1. polar o-phase (Pca21) ZrO2 (001) film with 3 layers of metal ions and vacuum on both sides, without surface passivation, polar axis along [001]: one-shot HSE06 on r²SCAN+rVV10 orbitals and geometries (remark: not checked against measurements; includes the effect of the field from its faces' net charge; it may have no barrier to the lower form; only metastable) slab energy in excess of the bulk crystal divided by the total area of both surfaces 2.066 J/m^2, energy with respect to the bulk monoclinic (P21/c) phase 1209.6 meV per cation
2. polar o-phase (Pca21) Hf0.5Zr0.5O2 (101) film with 8 layers of metal ions and vacuum on both sides, polar c axis, alternating Hf and Zr planes, under -3% biaxial strain, clean surfaces: r²SCAN+rVV10 (remark: not checked against measurements; includes the effect of the field from its faces' net charge; it may have no barrier to the lower form; only metastable) (E_slab − N·E_bulk)/(2A), with E_bulk at the same strain as the slab 2.266 J/m^2, energy relative to the unstrained bulk monoclinic (P21/c) phase 730.3 meV per cation, energy relative to the most stable structure found for this film 46 meV per cation
3. a free-standing (0001) film of 6 cation layers cut from wurtzite (P63mc) GaN, 2×2 cell, with 2 × (Cl⁻ added on the positive face and H⁺ added on the negative face) per 35 Å² cell: r²SCAN on r²SCAN+rVV10 geometries (remark: not checked against measurements; unsure, as the film's gap is nearly or fully closed in r2SCAN+rVV10; includes the effect of the field from its faces' net charge) slab energy in excess of the bulk crystal and free HCl at 0 K, divided by the total area of both surfaces 0.793 J/m^2, energy above the bulk hexagonal wurtzite phase (P63mc) plus free HCl at 0 K 145.0 meV per cation, formation energy per pair of surface charges from the clean film and HCl (negative when energetically favoured) -5.489 eV